DFT results

| Formula | Space group | Case | experimental value | Method | Binding energy of the lowest direct exciton [eV] | Energy of the lowest bright exciton [eV] | Refractive index at 589 nm with excitons |
|---|---|---|---|---|---|---|---|
| AuBC$_{4}$N$_{4}$ | P$\bar{4}$3m, No. 215 | at the lattice parameters of CuBC$_{4}$N$_{4}$ | - | HSE06+BSE | 1.357 | 4.066 | 1.964 |
| hexagonal H$_{4}$NF | - | at 6 gigapascals | H4NF (solid, P63mc) at ambient pressure: refractive index 1.315 (at 589 nm, hexagonal) | HSE06+BSE | 1.621 | 6.925 | 1.441 |